DFT results

amorphous InGaZnO4 quenched at 270 K/ps, Zn atom (bonded to 4 O at 1.89 to 2.11 Å), defect-free quenched configuration #7 by LAK on r2SCAN geometries (remark: such values missed their lab check; a learned potential made the glass; the sign means little, as η is near 1) => C_Q (e²qQ/h) of ⁶⁷Zn -26.5 MHz